Simulation summary

pristine C54 TiSi2(001), Se atom (in HSe; bonded to H, and to Si and Ti of the surface) of reacted H2Se (split into HSe (on Si and Ti) and H (on Si and Ti)), coverage 0.64 per nm²; RPBE ΔSCF on r²SCAN+rVV10 geometries (remark: its lab check passed, but had no case like this; the thin slab distorts; the surface is metastable, as it has a lower form; its calibration, in a metal, may not carry over; other products may be lower); binding energy of the Se 3d5/2 photoemission line (zero at the Fermi level, calibrated using one measured line): 54.68 eV